## LuYO2(O2) (space group P3m1)
r²SCAN+rVV10 results
mass per unit volume: 6.89 g cm⁻³
ΔE vs. competing phases: 142 meV per atom
cohesive energy: 6.50 eV per atom

## chalcopyrite BeGeAs2
r²SCAN+rVV10 results
mass per unit volume: 4.90 g cm⁻³
ΔE vs. competing phases: -65 meV per atom
cohesive energy: 3.76 eV per atom

## LaPr3Co8As8 (space group P4/mmm)
DFT (r2SCAN) results
mass per unit volume: 8.02 g cm⁻³
ΔE vs. competing phases: 62 meV per atom
density of states at the Fermi level: 0.42 per eV per atom

## ZrTiAl (space group P6_3/mmc)
DFT (r2SCAN) results
mass per unit volume: 4.95 g cm⁻³
ΔE vs. competing phases: 34 meV per atom
density of states at the Fermi level: 0.93 per eV per atom